Simulation summary

Within DFT-r2SCAN, HoAl3(BO3)4 [R32] is found to have a density of 4.46 g/cm³ and an energy above competing phases of -11 meV/atom.